First-principles data

1. surface reaction CHCCHCCH_ads → CHCCH_ads + CHC_ads over Mo(110): harmonic transition-state theory on rev-vdW-DF2 (remark: this method missed its lab check on barriers; the barrier may be too low, as DFT didn't follow the whole path) log10 of the forward rate coefficient in s⁻¹ at 200 °C 2.3, log10 of the forward rate coefficient in s⁻¹ at 300 °C 4.2, log10 of the forward rate coefficient in s⁻¹ at 400 °C 5.5, 300 °C reverse rate constant per site at unit coverages, log10(k/s⁻¹) 0.9
2. surface reaction CH3NH_ads → CH3_ads + NH_ads over Ru(10-15): harmonic transition-state theory on rev-vdW-DF2 (remark: this method missed its lab check on barriers) log10 of the forward rate coefficient in s⁻¹ at 200 °C -2.0, log10 of the forward rate coefficient in s⁻¹ at 300 °C 0.7, log10 of the forward rate coefficient in s⁻¹ at 400 °C 2.6, 300 °C reverse rate constant per site at unit coverages, log10(k/s⁻¹) -4.5